First-principles data

rhombohedral elemental antimony (uniaxial strain ∥ [1-100]: -1%) was studied in r²SCAN (remark: doubtful), where its electronic density of states near the Fermi level (within about 0.2 eV) equals 0.086 states/eV per atom.

NbRu2Ir (space group P4/mmm) was studied in PBE, where its electronic density of states near the Fermi level (within about 0.2 eV) equals 0.913 states/eV per atom and its average electron speed at the Fermi level equals 4.830 10⁵ m/s.

Within r²SCAN+rVV10, Cu3Au-type HfIr3 is found to have an electronic density of states near the Fermi level (within about 0.2 eV) of 0.652 states/eV per atom and an average electron speed at the Fermi level of 5.087 10⁵ m/s.

hexagonal TiNbAlC (space group P-6m2, hexagonal) was studied in PBE, where its electronic density of states near the Fermi level (within about 0.2 eV) equals 0.348 states/eV per atom.

rock salt cadmium(II) telluride was studied in LDA, where its electronic density of states near the Fermi level (within about 0.2 eV) equals 0.440 states/eV per atom and its average electron speed at the Fermi level equals 6.240 10⁵ m/s.

Within r²SCAN, cubic scandium monoarsenide (space group Fm-3m, cubic) (constrained to the ScP lattice) is found to have an electronic density of states near the Fermi level (within about 0.2 eV) of 0.111 states/eV per atom, a directionally averaged bare plasma frequency of 3.098 eV and an orientationally averaged ρλ figure of merit of 40.98 10⁻¹⁶ Ω m².

tetragonal WMoCuAl5 (space group P4/mmm, tetragonal) was studied in PBE, where its electronic density of states near the Fermi level (within about 0.2 eV) equals 0.122 states/eV per atom.

hexagonal Ti2AlN (space group P6_3/mmc, hexagonal) was studied in revPBE, where its electronic density of states near the Fermi level (within about 0.2 eV) equals 0.465 states/eV per atom.

In the lab, Sn (Fd-3m) shows a C11 of 69 GPa (cubic, single crystal), a C12 of 29 GPa (diamond) and a C44 of 36.2 GPa (semiconducting form). In the lab, Sn (I41/amd) shows a shear modulus of 21 GPa. In the lab, Sn (tetragonal, I41/amd) shows a Young's modulus of 49.9 GPa. Within PBEsol, alpha-elemental tin (space group Fd-3m, cubic) is found to have an electronic density of states near the Fermi level (within about 0.2 eV) of 0.068 states/eV per atom, an isotropic shear modulus μ (Hill approximation) of 22.11 GPa, an aggregate Young's modulus Y (VRH) of 56.49 GPa, an elastic stiffness constant C11 of 62.87 GPa, an elastic stiffness constant C12 of 31.99 GPa and an elastic stiffness constant C44 of 28.13 GPa.

Within PBE, L12 MgAg3 is found to have an electronic density of states near the Fermi level (within about 0.2 eV) of 0.286 states/eV per atom and an average electron speed at the Fermi level of 12.78 10⁵ m/s.

cubic TiNbMoRu (space group F-43m, cubic) was studied in revPBE, where its electronic density of states near the Fermi level (within about 0.2 eV) equals 0.740 states/eV per atom and its average electron speed at the Fermi level equals 4.102 10⁵ m/s.

trigonal AgAu (space group P3m1, trigonal) was studied in PBE, where its electronic density of states near the Fermi level (within about 0.2 eV) equals 0.273 states/eV per atom.

cubic AuAgLi2 (space group Fm-3m, cubic) was studied in vdW-DF-cx, where its electronic density of states near the Fermi level (within about 0.2 eV) equals 0.261 states/eV per atom, its average electron speed at the Fermi level equals 10.01 10⁵ m/s, its isotropic shear modulus μ (Hill approximation) equals 22.93 GPa, its aggregate Young's modulus Y (VRH) equals 60.74 GPa, its elastic stiffness constant C11 equals 69.57 GPa and its elastic stiffness constant C12 equals 51.58 GPa.

Within PBEsol, tetragonal TiTa2VC4 (space group P4/mmm, tetragonal) is found to have an electronic density of states near the Fermi level (within about 0.2 eV) of 0.395 states/eV per atom, an isotropic shear modulus μ (Hill approximation) of 231.2 GPa, an aggregate Young's modulus Y (VRH) of 558.7 GPa, an elastic stiffness constant C11 of 717.7 GPa, an elastic stiffness constant C12 of 122.4 GPa and an elastic stiffness constant C13 of 117.3 GPa.

Within vdW-DF-cx, cubic titanium(IV) carbide is found to have an electronic density of states near the Fermi level (within about 0.2 eV) of 0.149 states/eV per atom.

tetragonal Hf2CuAl (space group P4/mmm, tetragonal) was studied in PBEsol, where its electronic density of states near the Fermi level (within about 0.2 eV) equals 0.617 states/eV per atom, its average electron speed at the Fermi level equals 3.907 10⁵ m/s, its isotropic shear modulus μ (Hill approximation) equals 56.27 GPa, its aggregate Young's modulus Y (VRH) equals 147.0 GPa, its elastic stiffness constant C11 equals 179.1 GPa and its elastic stiffness constant C12 equals 90.73 GPa.